DFT results

a 2-atom Mo cluster on TiN(111), with a full layer of NH in the places of the next N, unreacted with the surface by r2SCAN+rVV10 (remark: this method missed its lab check; rests on an intact structure that is metastable against reacting with the surface; an idealized termination) → energy of the heaped or upright form less the flat-lying form 0.48 eV
4-atom ruthenium nucleus on the clean α-Al$_2$O$_3$(0001) surface, before reaction with the surface by rev-vdW-DF2 (remark: the same calculation in r2SCAN+rVV10 missed its lab check; the flat form isn't level) → energy of the heaped or upright form less the flat-lying form 0.98 eV
Ta_4 cluster on monolayer MoS$_2$, before reaction with the surface by DFT-PBEsol (remark: the same calculation in r2SCAN+rVV10 missed its lab check; rests on an intact structure that is metastable against reacting with the surface) → energy of the heaped or upright form less the flat-lying form -1.24 eV
Au_4 cluster on monolayer WSe$_2$, before reaction with the surface by rev-vdW-DF2 (remark: the same calculation in r2SCAN+rVV10 missed its lab check) → energy of the heaped or upright form less the flat-lying form -0.80 eV
Sb cluster (n = 5) deposited on α-cristobalite SiO$_2$(101) with 4.9 Q³ (single) silanols per nm², before reaction with the surface by rev-vdW-DF2 (remark: the same calculation in r2SCAN+rVV10 missed its lab check; the flat form isn't level) → energy of the heaped or upright form less the flat-lying form -0.89 eV